First-principles data

orthorhombic Rb2Zn3S4(0 0 1) slab (Ibam, #72)
functional: r2SCAN
surface energy: 0.31 J/m2